Simulation summary

At the LDA level, a sheet of AsFPt (+0.75% uniaxial strain in its plane, at right angles to a shortest lattice vector) (remark: doubtful) shows a CBM depth below vacuum of 4.49 eV.
At the HSE06@PBE level, a sheet of Mo2SSe3 (remark: doubtful) shows a CBM depth below vacuum of 3.27 eV.
At the r2SCAN level, a sheet of AsSbSeTe2 shows a CBM depth below vacuum of 4.18 eV.
According to r2SCAN, a sheet of OSn (-3% uniaxial strain along a shortest lattice vector) has a CBM depth below vacuum of 2.37 eV.
At the r2SCAN level, a sheet of HfSe3TeZr (+1% biaxial strain in its plane) shows a CBM depth below vacuum of 4.96 eV.
At the PBEsol+D3 level, a sheet of As2O3 shows a CBM depth below vacuum of 1.93 eV.
At the PBEsol level, a sheet of Bi2S3 (on the lattice of Bi2Se3) shows a CBM depth below vacuum of 4.74 eV.
At the PBE level, a sheet of Ge2TeSe (-1% uniaxial strain along a shortest lattice vector) shows a CBM depth below vacuum of 3.47 eV.
According to PBE+D3, a sheet of CGe2O2 (-1.5% biaxial strain in its plane) has a CBM depth below vacuum of 6.09 eV.
At the r2SCAN level, a sheet of PbSe shows a CBM depth below vacuum of 2.96 eV.
At the PBEsol level, a sheet of HfSe2 (+2.4% uniaxial strain in its plane, at right angles to a shortest lattice vector) shows a CBM depth below vacuum of 5.03 eV.
According to HSE06, a sheet of HfSeTe (remark: doubtful) has a CBM depth below vacuum of 5.13 eV.
According to SCAN, a sheet of BiSbSeTe2 (+2% biaxial strain in its plane) has a CBM depth below vacuum of 4.84 eV.
At the SCAN level, a sheet of BiCl3 shows a CBM depth below vacuum of 4.55 eV.
According to HSE06@PBE, a sheet of Ge2PtS3Se3 (+0.5% biaxial strain in its plane) (remark: doubtful) has a CBM depth below vacuum of 4.85 eV.
At the LDA level, a sheet of Sn2Ge2SeTe3 (remark: doubtful) shows a CBM depth below vacuum of 3.88 eV.